compound, space group, method, shear modulus (VRH average) [GPa], E_VRH [GPa], elastic constant C11 [GPa], elastic constant C12 [GPa], elastic constant C13 [GPa], elastic constant C33 [GPa]
BaAu₃Ga, "I4mm, tetragonal", MACE-MPA-0 (machine-learned potential), 14.84, 40.93, 86.43, 26.80, 51.32, 79.25